Calculated properties

Task: estimate the DFT-PBEsol result for the band of the C-H stretch of CH3 bonded to N (the lower in wavenumber of 2 such; 3 modes per cell) at the reacting site after the step Ti(NMe2)4 → Ti(NMe2)3* + NMe2* on bare Ir(111) (1.0 nm² cell) (remark: the product may have lower forms).
Answer: average length of the stretching bonds 1.119 angstrom

Q: What does r2SCAN+rVV10 give for the band of the O-H stretch of hydrogen-bonded OH bonded to Si (the lower in wavenumber of 2 such; one mode per cell) at the reacting site after the step O-Ru(EtCp)* + N2H4 → O-Ru(NHNH2)* + EtCpH (earlier: Ru(EtCp)(dmpd) binds at O-H and loses dmpd as Hdmpd; dmpd = 2,4-dimethylpentadienyl) on α-cristobalite SiO2(101) with 4.9 single silanols per nm² (1.6 nm² cell) (remark: the product may have lower forms)?
A: The average length of the stretching bonds is 1.020 angstrom, the Cartesian interatomic force constant along the bond is 25.9 eV/Å² and the H···N hydrogen-bond length is 1.56 angstrom.

Task: estimate the rev-vdW-DF2 result for the band of the symmetric N-H stretch of weakly hydrogen-bonded NH2 bonded to Ga (one mode per cell) at the reacting site after the step N-H* + HfCl4 → N-HfCl3* + HCl on GaN(10-10) fully covered with Ga–NH2 and N–H groups (one adsorbate per top-layer Ga or N) (slab model with a cell area of 1.0 nm²) (remark: the product may have lower forms).
Answer: average length of the stretching bonds 1.025 angstrom

Task: estimate the DFT-PBEsol result for the band of the symmetric Si-Cl stretch of Cl bonded to Si (mixed with the skeletal bend at Si bonded to two Cl, O and Si; the 3rd highest in wavenumber of 3 such; one mode per cell) at the reacting site before the step O-H* + O-Si(SiCl3)Cl2* → (O)2Si(SiCl3)Cl* + HCl (earlier: Si2Cl6 binds at O-H and loses Cl as HCl; SiCl3 = trichlorosilyl) on amorphous InGaZnO4 with a surface OH density of 6.9 nm⁻² (slab model with a cell area of 1.2 nm²) (remark: one small patch, and a learned potential made the glass).
Answer: average length of the stretching bonds 2.060 angstrom